crystal  system  functional  internuclear distance of the scissile Ge–O bond to the leaving group [Å]
the first intermediate in the aqueous cleavage of the Ge-O bond of Ge(OH)3-OSiH3 (a cluster model of SiGe's oxide) by acid hydrolysis with H3O⁺  6 further explicit waters, etchant at 1 mol/L, associative path; at this point: adduct  B3LYP-D4/C-PCM  1.827